compound	space group	case	functional	conduction-band effective mass [m0]
triclinic LiNa3H12Si8O24	P1, #1	-	r2SCAN+D3(BJ)	0.50
NbCl3Br	C2/m	-	r2SCAN+D3(BJ)	2.20
monoclinic GaInLa2O6	P21/c, #14	-	DFT-r2SCAN	0.51
monoclinic MoO2Cl2	Cc, #9	atomically thin sheet, layer count 1	r2SCAN+rVV10	0.99